We ran HSE on Rh on Ga's site in β-Ga2O3 [C2/m] (charge +2, spin 1, on the Ga site with 6 O at a mean 2.00 Å, about Cs symmetry, nucleus: Rh with 6 O at 1.91 to 2.01 Å, part of the defect and with the most spin) (remark: transition-metal guests' couplings missed their lab check; the orbital term is left out, and may be large) and found that its isotropic ¹⁰³Rh hyperfine coupling a is 35.8 MHz and its axial ¹⁰³Rh hyperfine coupling b (A∥ = a + 2b) is -10.1 MHz.